Calculated properties

Compound, Space group, Functional, Remark, Top optical phonon [cm-1]
La2CoGe, R3m, PET-OMat-S (machine-learned potential), without LO-TO splitting, 237